At the LDA level, TaMo3Se6Te2 [P3m1, No. 156] shows a magnetic moment per atom of 0.00 μB per atom.

At the r²SCAN level, Ba2CuOsO6 [I4/m, No. 87] ((001)-plane biaxial strain: -4.5%, cell clamped out of plane) shows a magnetic moment per atom of 0.17 μB per atom.

At the vdW-DF2 level, CoSi4O10 [P4/ncc, No. 130] shows a magnetic moment per atom of 0.20 μB per atom.

According to PBEsol0, SrCaFeN2 [C2/m, No. 12] (-2.25% axial strain in the [100] direction) has a magnetic moment per atom of 0.00 μB per atom.